First-principles data

Within WC, VSe (P63/mmc) (+2% uniaxial strain along [0001], other dimensions held) (remark: not the ground state) is found to have a D(E) averaged from about 0.2 eV below to about 0.2 eV above E<sub>F</sub> of 1.009 states/eV per atom, a mean Fermi speed of 2.229 10⁵ m/s, a spin polarisation of the electronic states near the Fermi level of 60.50 % and a largest on-site spin moment of 2.337 μ_B.
inverse perovskite Sc<sub>3</sub>InN (uniaxially strained by -3% along [111]) was studied in GGA-PBEsol, where its D(E) averaged from about 0.2 eV below to about 0.2 eV above E<sub>F</sub> equals 0.449 states/eV per atom, its E<sub>strain</sub> equals 10.63 meV per atom and its σ<sub>uniaxial</sub> (tensile > 0) equals -6.707 GPa.
Within WC, InTe (Fm-3m) (+4.5% shear strain between [001] and [110]) is found to have a D(E) averaged from about 0.2 eV below to about 0.2 eV above E<sub>F</sub> of 0.487 states/eV per atom and a mean Fermi speed of 9.539 10⁵ m/s.
N1 Y3 Zn1 (Pm-3m, cubic) (in the MgY<sub>3</sub>N lattice) was studied in TM, where its D(E) averaged from about 0.2 eV below to about 0.2 eV above E<sub>F</sub> equals 1.015 states/eV per atom.
Within WC, Ag1 La2 Si1 (Fm-3m, cubic) is found to have a D(E) averaged from about 0.2 eV below to about 0.2 eV above E<sub>F</sub> of 0.978 states/eV per atom and a mean Fermi speed of 2.461 10⁵ m/s.
B1 Ni1 (P6<sub>3</sub>/mmc, hexagonal) was studied in GGA-PBEsol, where its D(E) averaged from about 0.2 eV below to about 0.2 eV above E<sub>F</sub> equals 0.596 states/eV per atom and its mean Fermi speed equals 3.732 10⁵ m/s.
Within HSE03, Ti4 V1 (I4/m, tetragonal) is found to have a D(E) averaged from about 0.2 eV below to about 0.2 eV above E<sub>F</sub> of 1.304 states/eV per atom.
Cd5S2Se2Te (R3m) was studied in revTPSS, where its D(E) averaged from about 0.2 eV below to about 0.2 eV above E<sub>F</sub> equals 0.126 states/eV per atom.
Within GGA-PBEsol, Ag2 La1 Si2 (I4/mmm, tetragonal) is found to have a D(E) averaged from about 0.2 eV below to about 0.2 eV above E<sub>F</sub> of 0.260 states/eV per atom.
Within HSEsol+SOC, As1 Cu1 Rh1 (F-43m, cubic) is found to have a D(E) averaged from about 0.2 eV below to about 0.2 eV above E<sub>F</sub> of 0.494 states/eV per atom and a mean Fermi speed of 7.836 10⁵ m/s.
Within vdW-DF-cx, Ca2AgZn2 (Immm) is found to have a D(E) averaged from about 0.2 eV below to about 0.2 eV above E<sub>F</sub> of 0.587 states/eV per atom.
Within r²SCAN, Ag1 Ga2 Y3 (P4/mmm, tetragonal) (in the Sc<sub>3</sub>AgGa<sub>2</sub> lattice) is found to have a D(E) averaged from about 0.2 eV below to about 0.2 eV above E<sub>F</sub> of 0.605 states/eV per atom.
Ni2 Sr1 Zn3 (P6/mmm, hexagonal) was studied in MS0, where its D(E) averaged from about 0.2 eV below to about 0.2 eV above E<sub>F</sub> equals 0.506 states/eV per atom.
LaTiSiGe2 (I-4m2) (on the lattice of LaTiAlGe2) was studied in HSE06, where its D(E) averaged from about 0.2 eV below to about 0.2 eV above E<sub>F</sub> equals 0.776 states/eV per atom.
Cu3 Pt2 (R-3m, rhombohedral) was studied in PBEsol+SOC, where its D(E) averaged from about 0.2 eV below to about 0.2 eV above E<sub>F</sub> equals 0.386 states/eV per atom.
Within r²SCAN, Ni1 P1 Pd1 (P-62m, hexagonal) is found to have a D(E) averaged from about 0.2 eV below to about 0.2 eV above E<sub>F</sub> of 0.587 states/eV per atom.
Ge3 In1 Ni4 (Im-3m, cubic) was studied in optB86b-vdW, where its D(E) averaged from about 0.2 eV below to about 0.2 eV above E<sub>F</sub> equals 0.513 states/eV per atom.
Zr3Pd (Pm-3n) was studied in r²SCAN, where its D(E) averaged from about 0.2 eV below to about 0.2 eV above E<sub>F</sub> equals 1.162 states/eV per atom.
MoSi2-type Ti<sub>2</sub>Pd ((100)-plane biaxial strain: -4.5%, cell clamped out of plane) was studied in MS-B86bl, where its D(E) averaged from about 0.2 eV below to about 0.2 eV above E<sub>F</sub> equals 0.582 states/eV per atom, its mean Fermi speed equals 4.400 10⁵ m/s, its E<sub>strain</sub> equals 78.63 meV per atom and its ⟨σ<sub>∥</sub>⟩ (tension positive) equals -18.37 GPa.
Ga2 P1 Sb1 (R3m, rhombohedral) (uniaxially strained by +2.4% along [0001]) was studied in BEEF-vdW, where its D(E) averaged from about 0.2 eV below to about 0.2 eV above E<sub>F</sub> equals 0.064 states/eV per atom, its E<sub>strain</sub> equals 4.750 meV per atom and its σ<sub>uniaxial</sub> (tensile > 0) equals 2.529 GPa.
Within optB88-vdW, Ga1 N1 Ru1 Sr2 (P4/mmm, tetragonal) is found to have a D(E) averaged from about 0.2 eV below to about 0.2 eV above E<sub>F</sub> of 0.444 states/eV per atom.
Within HSE06, Hf3ZnN (Pm-3m) is found to have a D(E) averaged from about 0.2 eV below to about 0.2 eV above E<sub>F</sub> of 0.410 states/eV per atom.
Within OFR2, F6 La1 W1 (Fm-3m, cubic) (in the ScWF<sub>6</sub> lattice) is found to have a D(E) averaged from about 0.2 eV below to about 0.2 eV above E<sub>F</sub> of 1.376 states/eV per atom.
Au4 Ga1 Sc2 Zn1 (P4/mmm, tetragonal) (in the Sc<sub>2</sub>Rh<sub>4</sub>ZnGa lattice) was studied in MS0, where its D(E) averaged from about 0.2 eV below to about 0.2 eV above E<sub>F</sub> equals 0.384 states/eV per atom.